Simulation summary

At the DFT (r2SCAN) level, NaGaGeSeS3 in P1 shows an ε<sub>s</sub> of 7.8.

According to DFT (PBEsol), Cs2ZrF6 in P-3m1 has an ε<sub>s</sub> of 9.2.

According to DFT (r2SCAN), silver strontium tin chloride (Ag<sub>2</sub>SrSnCl<sub>6</sub>) in R3 has an ε<sub>s</sub> of 13.0.

At the DFT (r2SCAN) level, barium tin oxide in C2/m shows an ε<sub>s</sub> of 13.1. In experiments on BaSnO3 (cubic perovskite, Pm-3m), the static permittivity is 18.

At the DFT (r2SCAN) level, barium thiosilicate in Ama2 shows an ε<sub>s</sub> of 11.1.

At the DFT (PBEsol) level, intermetallic Ba<sub>4</sub>Tl<sub>3</sub>InBi<sub>4</sub> in Cm (remark: doubtful) shows an ε<sub>s</sub> of 20.3.

According to DFT (PBEsol), Zr<sub>3</sub>GeO<sub>8</sub> in I-42m (+2% biaxial strain in the (110) plane) has an ε<sub>s</sub> of 25.5.

At the DFT (PBEsol) level, SnTiSiGeO<sub>7</sub> in P1 shows an ε<sub>s</sub> of 21.6.